First-principles data

PBEsol gives BaSrCa4O6 [C2/m] an energy relative to the composition-weighted average of SrCa2O3 and BaCa2O3 in their P-3m1 forms of 8.005 meV/atom.